First-principles data

crystal, space group, system, theory, remark, result
"wurtzite AlN alloyed with Zn and Zr at 16.7% and 16.7% of the cation sites, respectively", -, "(0001) film, biaxial strain ε = -1%, one quasi-random cation arrangement in an Al32Zn8Zr8N48 cell", r²SCAN+rVV10, -, mean Bader charge of Al 2.50 e; mean Bader charge of Zn 1.09 e; mean Bader charge of Zr 2.29 e; mean Bader charge of N -2.23 e
cubic Al3Sc, Pm-3m, -, r²SCAN, -, mean Bader charge of Al -0.42 e; mean Bader charge of Sc 1.25 e
"layered hexagonal AlN alloyed with Lu (33.3% of the cation sublattice), flat layers imposed", -, "in-plane lattice fixed to that of wurtzite (0001) at +2% biaxial strain, one Al32Lu16N48 special quasirandom structure", r²SCAN+rVV10, -, mean Bader charge of Al 2.50 e; mean Bader charge of Lu 1.91 e; mean Bader charge of N -2.30 e
wurtzite AlN with Mg on 16.7% of the cation sites and Ta on 8.33% of the cation sites, -, "(0001) film at -2% biaxial strain, one quasi-random Al36Mg8Ta4N48 cell", r²SCAN+rVV10, -, mean Bader charge of Al 2.50 e; mean Bader charge of Mg 1.69 e; mean Bader charge of Ta 2.50 e; mean Bader charge of N -2.36 e
zinc blende AlN with Ca on 4.17% of the cation sites and Ta on 2.08% of the cation sites, -, "stress-free, one quasi-random Al45Ca2TaN48 cell", r²SCAN+rVV10, -, mean Bader charge of Al 2.49 e; mean Bader charge of Ta 2.50 e; mean Bader charge of Ca 1.40 e; mean Bader charge of N -2.44 e
"wurtzite AlN alloyed with Mg and Ti at 16.7% and 16.7% of the cation sites, respectively", -, "(0001) film, biaxial strain ε = +1%, one quasi-random cation arrangement in an Al32Mg8Ti8N48 cell", r²SCAN+rVV10, -, mean Bader charge of Al 2.50 e; mean Bader charge of Mg 1.70 e; mean Bader charge of Ti 2.04 e; mean Bader charge of N -2.29 e
wurtzite AlN with Zn on 16.7% of the cation sites and Si on 16.7% of the cation sites, -, "(0001) film at -2% biaxial strain, one quasi-random Al32Zn8Si8N48 cell", r²SCAN+rVV10, -, mean Bader charge of Al 2.50 e; mean Bader charge of Zn 1.11 e; mean Bader charge of Si 3.16 e; mean Bader charge of N -2.38 e
monoclinic (P21/c) ZrO2 with Al on 6.25% of the cation sites and Ta on 6.25% of the cation sites, -, "clamped to the polar phase's (001) plane at -2% biaxial strain, in its own lowest orientation, one quasi-random Zr28Al2Ta2O64 cell", r²SCAN+rVV10, -, mean Bader charge of Al 2.60 e; mean Bader charge of Zr 2.68 e; mean Bader charge of Ta 3.04 e; mean Bader charge of O -1.35 e
Al/Nb co-doped tetragonal HfO2 (P42/nmc) with 6.25% Al and 6.25% Nb on the cation sites, -, "in-plane cell vectors of the polar phase's (001) plane scaled by +2% biaxial strain, own orientation of lowest energy, one special quasi-random Hf28Al2Nb2O64 cell", r²SCAN+rVV10, "the tetragonal cell is distorted, and is tetragonal only on average", mean Bader charge of Al 2.59 e; mean Bader charge of Hf 2.73 e; mean Bader charge of Nb 2.86 e; mean Bader charge of O -1.36 e
a-Ti35Al15N50, -, NM calculation, r²SCAN, a learned potential made the glass, mean Bader charge of Al 2.34 e; mean Bader charge of N -1.94 e; mean Bader charge of Ti 1.77 e
non-polar Pbcn phase of HfO2 with 6.25% of the cations replaced by Al and 1.56% of the O sites vacant for charge compensation, -, "in-plane cell vectors of the polar phase's (001) plane scaled by 0% biaxial strain, own orientation of lowest energy, one special quasi-random Hf30Al2O63 cell", r²SCAN+rVV10, -, mean Bader charge of Al 2.59 e; mean Bader charge of Hf 2.74 e; mean Bader charge of O -1.39 e
"layered hexagonal AlN alloyed with La (8.33% of the cation sublattice), flat layers imposed", -, "in-plane lattice fixed to that of wurtzite (0001) at -1% biaxial strain, one Al44La4N48 special quasirandom structure", r²SCAN+rVV10, -, mean Bader charge of Al 2.50 e; mean Bader charge of La 1.78 e; mean Bader charge of N -2.44 e